Computed values

Formula & Case & Functional & Remark & Initial-state In 1s core-level binding energy shift relative to the In average in the defect-free film [eV] & ΔE$_{B}$(In 1s, initial state) with respect to the same site in the defect-free cell [eV] \\
\hline
amorphous In-Ga-Zn-O (In:Ga:Zn = 2:1:3) & In atom (bonded to 5 O and 1 H; to 6 O without the defect; 2.27 Å from the defect) at an O vacancy holding one H (charge -1; as H on metal; the missing O was bonded to 3 In and 1 Zn; nearest metals In at 2.0 Å, Zn at 2.4 Å, In at 2.4 Å, In at 2.5 Å and Zn at 2.9 Å) & r²SCAN & not checked against measurements; a learned potential made the glass; metals trap two of the electrons, and in HSE06 such forms are almost never as stable as charge +1; includes a lasting rearrangement of the glass; without the cell's charged background, about 0.2 eV higher per unit of positive charge; with the core hole its sign may differ & -0.06 & 0.35 \\
a-InGaO (In:Ga = 3:1) & In atom (bonded to 6 O; 3.46 Å from the defect) at interstitial H (charge -1; as H on metal; nearest metals In at 1.7 Å, In at 2.0 Å, In at 3.0 Å, In at 3.3 Å and In at 3.4 Å) & r²SCAN & not checked against measurements; a learned potential made the glass; usually not the lowest form at this charge; without the cell's charged background, about 0.2 eV higher per unit of positive charge; with the core hole its sign may differ & -0.28 & 0.04 \\
amorphous In-Ga-Zn-O (In:Ga:Zn = 3:1:1) & In atom (bonded to 5 O; 2.51 Å from the defect) at interstitial H (charge +1; as a hydroxyl; nearest metals In at 2.5 Å, Ga at 2.6 Å, In at 2.7 Å, In at 2.7 Å and In at 2.7 Å) & r²SCAN & not checked against measurements; a learned potential made the glass; without the cell's charged background, about 0.2 eV higher per unit of positive charge; with the core hole its sign may differ & 0.39 & 0.39 \\
amorphous In-Zn oxide (In:Zn = 5:1) & In atom (with a share of the trapped electrons; neighbours O at 2.07, 2.26 and 2.28 Å; nearest metal In at 2.93 Å; 2.61 Å from the defect) at interstitial H (charge -1; as a hydroxyl; nearest metals In at 2.6 Å, In at 2.6 Å, In at 2.7 Å, Zn at 2.9 Å and In at 2.9 Å) & r²SCAN & not checked against measurements; a learned potential made the glass; it may ionize in a larger cell; metals trap two of the electrons, and in HSE06 such forms are almost never as stable as charge +1; includes a lasting rearrangement of the glass; without the cell's charged background, about 0.2 eV higher per unit of positive charge; with the core hole its sign may differ & 0.54 & 0.52 \\
amorphous In-Ga oxide (In:Ga = 2:1) & In atom (bonded to 5 O and 1 H; to 6 O without the defect; 2.23 Å from the defect) at an O vacancy holding one H (charge +1; as H on metal; the missing O was bonded to 2 In and 1 Ga; nearest metals Ga at 2.0 Å, In at 2.1 Å, In at 2.2 Å, In at 3.4 Å and In at 3.6 Å) & r²SCAN & not checked against measurements; a learned potential made the glass; includes a lasting rearrangement of the glass; without the cell's charged background, about 0.2 eV higher per unit of positive charge; with the core hole its sign may differ & 0.28 & 0.09 \\
amorphous In-Ga-Zn-O (In:Ga:Zn = 4:1:1) & In atom (bonded to 6 O; 3.64 Å from the defect) at an O vacancy holding one H (charge -1; as H on metal; the missing O was bonded to 3 In and 1 Zn; nearest metals In at 1.9 Å, Zn at 2.2 Å, In at 2.3 Å, In at 2.5 Å and Ga at 3.2 Å) & r²SCAN & not checked against measurements; a learned potential made the glass; it may ionize in a larger cell; metals trap two of the electrons, and in HSE06 such forms are almost never as stable as charge +1; without the cell's charged background, about 0.2 eV higher per unit of positive charge; with the core hole its sign may differ & 0.27 & 0.05 \\
amorphous In-Ga-Zn-O (In:Ga:Zn = 3:2:1) & In atom (neighbours O at 2.08, 2.14, 2.22 and 2.33 Å; H at 1.76 Å; nearest metal Ga at 2.88 Å; 1.76 Å from the defect) at interstitial H (charge -1; as H on metal; nearest metals In at 1.8 Å, In at 2.2 Å, Ga at 3.0 Å, Zn at 3.6 Å and In at 3.7 Å) & r²SCAN & not checked against measurements; a learned potential made the glass; usually not the lowest form at this charge; includes a lasting rearrangement of the glass; without the cell's charged background, about 0.2 eV higher per unit of positive charge; with the core hole its sign may differ & 0.49 & 0.24 \\
a-InZnO (In:Zn = 1:1) & In atom (bonded to 6 O; 3.44 Å from the defect) at an O vacancy with one H 2.3 Å away (charge -1; as H on metal; the missing O was bonded to 1 In and 3 Zn; the metals nearest to the vacant site are In at 1.5 Å, Zn at 1.7 Å, Zn at 1.9 Å, Zn at 2.4 Å and Zn at 3.4 Å) & r²SCAN & not checked against measurements; a learned potential made the glass; it may ionize in a larger cell; metals trap two of the electrons, and in HSE06 such forms are almost never as stable as charge +1; without the cell's charged background, about 0.2 eV higher per unit of positive charge; with the core hole its sign may differ & -0.04 & -0.10 \\